DFT results

PbSnO3 (R3c, No. 161) by PBEsol, harmonic => lowest Γ-point optical phonon frequency (PBEsol, negative if imaginary) 63 cm^-1, PBEsol wavenumber of the highest mode at q = 0 with no LO-TO correction 708 cm^-1, PBEsol frequency of the softest cell-doubling mode (negative values denote imaginary modes) 54 cm^-1, largest imaginary phonon frequency from PBEsol (shown as negative, 0 if none) 0 cm^-1, upper edge of the PBEsol phonon spectrum 708 cm^-1, mean vibrational frequency calculated with the PBEsol functional 271 cm^-1
SnClF3 (I4mm, No. 107) by the Bethe-Salpeter equation (on r2SCAN's bands) => BSE binding energy of the lowest singlet exciton 1.816 eV, E(first bright exciton) − E(S1) 0.000 meV, first bright exciton's total oscillator strength 0.23 per nm³, polarization-maximized oscillator strength of the lowest bright excitonic transition 0.3 per nm³, energy of the lowest singlet exciton relative to the lowest triplet 415.6 meV